r2SCAN+rVV10 gives the half-OH, half-H terminated Ge(100)-(2×1) surface (one of each per dimer, every OH on the same side of the row) with Cl in place of 3.1 OH per nm² (lateral cell area of 1.28 nm²) a mean Bader charge before modification of surface Ge bonded to 1 Cl of the added atoms of 0.48 e, a post-modification mean Bader charge of surface Ge bound to 1 added Cl of 0.48 e, an average initial length of the Ge–Ge back bonds left unbroken by the modification, for surface Ge atoms that bond to 1 added Cl of 2.468 Å and a mean Ge–Ge back-bond length after modification, intact back bonds of surface Ge bonded to 1 added Cl of 2.468 Å.

r2SCAN+rVV10 predicts that initially clean GaN(101̄0) after adsorption of 6.1 Cl atoms per nm² (lateral cell area of 0.99 nm²) (remark: a rebuilt layer, which a real surface needn't reach) has a mean Bader charge before modification of surface Ga bonded to 1 Cl of the added atoms of 1.60 e, a post-modification mean Bader charge of surface Ga bound to 1 added Cl of 1.65 e, a dbb(Ga–N), mean over intact back bonds, before modification, surface Ga bonded to 1 added Cl of 1.895 Å and a post-modification average Ga–N back-bond distance (unbroken bonds) at surface Ga sites with 1 added Cl of 1.929 Å.